## Ba2CaAl (space group P4mm), on the lattice of Sr2CaAl
r2SCAN results
density of states within about 0.2 eV of the Fermi level: 1.171 states/eV per atom
mean Fermi velocity: 2.809 10⁵ m/s
Drude plasma energy (mean over directions): 2.918 eV
Drude plasma energy (in the basal plane): 3.314 eV
Drude plasma energy (along c): 1.893 eV
resistivity times mean free path, ρλ (mean over directions): 21.76 10⁻¹⁶ Ω m²

## tetragonal CaMg2Ag4 (space group I4/mmm)
r2SCAN results
remark: doubtful
density of states within about 0.2 eV of the Fermi level: 0.339 states/eV per atom

## cubic Zr4CN3 (space group Pm-3m)
HSE06 results
density of states within about 0.2 eV of the Fermi level: 0.280 states/eV per atom

## cubic CoMg (space group Pm-3m)
r2SCAN results
density of states within about 0.2 eV of the Fermi level: 1.872 states/eV per atom
mean Fermi velocity: 2.492 10⁵ m/s
spin polarisation near the Fermi level: -78.87 %
largest spin moment on one atom: 1.424 μB

## monoclinic Al4N3Sb (space group Cm)
r2SCAN results
density of states within about 0.2 eV of the Fermi level: 0.227 states/eV per atom

## trigonal Ge6SiC (space group P3m1)
r²SCAN+rVV10 results
density of states within about 0.2 eV of the Fermi level: 0.061 states/eV per atom

## tetragonal WZnAl2 (space group I-4m2)
SOGGA results
density of states within about 0.2 eV of the Fermi level: 0.142 states/eV per atom

## tetragonal Y5AsSb4 (space group I4/mmm)
r2SCAN results
density of states within about 0.2 eV of the Fermi level: 0.094 states/eV per atom

## orthorhombic Ni5Al3 (space group Cmmm), +2% biaxial strain in the (100) plane, other dimensions held
OFR2 results
density of states within about 0.2 eV of the Fermi level: 0.520 states/eV per atom
energy relative to the unstrained cell: 10.28 meV/atom
mean in-plane stress, positive in tension: 7.231 GPa

## hexagonal Mn5Fe (space group P-62m), +1.12% shear strain between [11-20] and [1-100]
PBEsol results
density of states within about 0.2 eV of the Fermi level: 1.236 states/eV per atom
energy relative to the unstrained cell: 0.598 meV/atom
shear stress: 1.612 GPa

## hexagonal Zr3ZnGa3Ge2 (space group P-62m)
rSCAN results
density of states within about 0.2 eV of the Fermi level: 0.508 states/eV per atom

## trigonal TiTa2SiC4 (space group P3m1)
PBEsol results
density of states within about 0.2 eV of the Fermi level: 0.287 states/eV per atom
shear modulus (Hill average): 76.71 GPa
Young's modulus (Hill average): 204.3 GPa
elastic constant C11: 332.1 GPa
elastic constant C12: 132.6 GPa
elastic constant C13: 136.2 GPa

## tetragonal LaCu2HgSi (space group I4mm)
optB86b-vdW results
density of states within about 0.2 eV of the Fermi level: 0.493 states/eV per atom

## trigonal TaNb2Ti2N5 (space group P3m1)
optB88-vdW results
density of states within about 0.2 eV of the Fermi level: 0.525 states/eV per atom

## tetragonal Sc3TiCu4 (space group P4/mmm)
PBEsol results
density of states within about 0.2 eV of the Fermi level: 0.853 states/eV per atom
spin polarisation near the Fermi level: 15.68 %
shear modulus (Hill average): 43.56 GPa
Young's modulus (Hill average): 115.1 GPa
elastic constant C11: 147.5 GPa
elastic constant C12: 87.71 GPa

## trigonal Ti2N2S (space group P-3m1), on the lattice of Hf2N2S
HLE17 results
density of states within about 0.2 eV of the Fermi level: 0.091 states/eV per atom

## L12 VPt3, +1.5% uniaxial strain along [001]
GAM results
density of states within about 0.2 eV of the Fermi level: 1.239 states/eV per atom
spin polarisation near the Fermi level: 75.33 %
largest spin moment on one atom: 1.602 μB
energy relative to the unstrained cell: 1.911 meV/atom
uniaxial stress, positive in tension: 2.889 GPa
measured: unstrained VPt3 (phase not stated): ordered moment 1 μB (for V, 1.7 K, atomically ordered)

## orthorhombic Y2AlSi2 (space group Immm)
vdW-DF3-opt1 results
density of states within about 0.2 eV of the Fermi level: 0.493 states/eV per atom

## orthorhombic TiV2Si6 (space group C222), on the lattice of TiNb2Si6
PBEsol results
density of states within about 0.2 eV of the Fermi level: 0.375 states/eV per atom

## Mo2CSi (space group Pmm2)
HSE12+SOC results
density of states within about 0.2 eV of the Fermi level: 0.311 states/eV per atom
mean Fermi velocity: 5.305 10⁵ m/s

## AlCoRhNi (space group Pmmm)
PBEsol results
density of states within about 0.2 eV of the Fermi level: 1.316 states/eV per atom
mean Fermi velocity: 2.203 10⁵ m/s
spin polarisation near the Fermi level: -41.80 %
shear modulus (Hill average): 71.02 GPa
Young's modulus (Hill average): 190.6 GPa
largest spin moment on one atom: 1.432 μB

## cubic Ni3Si (trinickel silicide) (space group Pm-3m)
HSE12s results
density of states within about 0.2 eV of the Fermi level: 0.368 states/eV per atom
mean Fermi velocity: 2.082 10⁵ m/s

## tetragonal Y2SbO2 (space group I4/mmm)
MS1 results
density of states within about 0.2 eV of the Fermi level: 0.127 states/eV per atom

## YFe2SiP (space group I4mm)
r²SCAN+rVV10 results
density of states within about 0.2 eV of the Fermi level: 0.483 states/eV per atom

## cubic MgScAg2 (space group Fm-3m)
HSEsol results
density of states within about 0.2 eV of the Fermi level: 0.523 states/eV per atom
mean Fermi velocity: 6.688 10⁵ m/s

## rhombohedral V2CAl (space group R-3m), on the lattice of V2CSn
SG4 results
density of states within about 0.2 eV of the Fermi level: 0.908 states/eV per atom
mean Fermi velocity: 2.354 10⁵ m/s

## orthorhombic black phosphorus, +4.5% shear strain between [100] and [001]
optB88-vdW results
density of states within about 0.2 eV of the Fermi level: 0.025 states/eV per atom
energy relative to the unstrained cell: 7.277 meV/atom
shear stress: 2.600 GPa

## Heusler ScAg2In
SCAN results
density of states within about 0.2 eV of the Fermi level: 0.359 states/eV per atom
mean Fermi velocity: 6.629 10⁵ m/s

## hexagonal Ti3Fe2Ga3 (space group P-62m)
HSEsol results
density of states within about 0.2 eV of the Fermi level: 0.543 states/eV per atom

## LaPd2As2 (space group I4/mmm), on the lattice of CaPd2As2
AM05 results
density of states within about 0.2 eV of the Fermi level: 0.313 states/eV per atom

## orthorhombic Ta2AsP (space group Imm2)
PBEsol results
density of states within about 0.2 eV of the Fermi level: 0.134 states/eV per atom
shear modulus (Hill average): 114.2 GPa
Young's modulus (Hill average): 288.8 GPa
Drude plasma energy (mean over directions): 1.534 eV
resistivity times mean free path, ρλ (mean over directions): 106.1 10⁻¹⁶ Ω m²
Poisson's ratio (Hill average): 0.265

## hexagonal VZn2 (space group P6/mmm)
WC results
remark: not the ground state; doubtful
density of states within about 0.2 eV of the Fermi level: 0.832 states/eV per atom
mean Fermi velocity: 1.990 10⁵ m/s